Calculated properties

UO₂F₂ (uranium difluoride dioxide) [R-3m], two-dimensional crystal, 1 ML by SOGGA (remark: doubtful) -> electron effective mass m* 8.20 m_e
Na6TeSeH2 [Fm-3m] by OFR2 -> electron effective mass m* 0.32 m_e
NaPSe₃ [C2/m] by PBEsol (remark: doubtful) -> electron effective mass m* 0.64 m_e
Ca₆Sn₂O [Fm-3m] by TASK -> electron effective mass m* 0.19 m_e
Ca6S5 [C2/m] by r2SCAN (remark: doubtful) -> electron effective mass m* 0.61 m_e
ordered Sn₀.₇₅Ge₀.₂₅Se [Cmc2₁] by LDA -> electron effective mass m* 0.23 m_e
ordered AlP₀.₄As₀.₂Sb₀.₄ [Imm2] by TASK -> electron effective mass m* 0.33 m_e
CaSn₂O₃ [Pnma] by r²SCAN+D3(BJ) -> electron effective mass m* 0.52 m_e